{"compound": "RuFe2Ni", "space_group": "P4/mmm", "method": "PET-OMat-S (machine-learned potential)", "isotropic shear modulus μ (Hill approximation) [GPa]": 52.92, "E_VRH [GPa]": 143.2, "C11 [GPa]": 195.2, "C12 [GPa]": 170.0, "C13 [GPa]": 134.3, "C33 [GPa]": 201.9}
{"compound": "LiNbO3-type MnSnO3", "method": "PET-OMat-S (machine-learned potential)", "remark": "not the ground state", "isotropic shear modulus μ (Hill approximation) [GPa]": 70.03, "E_VRH [GPa]": 182.0, "C11 [GPa]": 265.8, "C12 [GPa]": 122.2, "C13 [GPa]": 101.5, "C33 [GPa]": 201.0}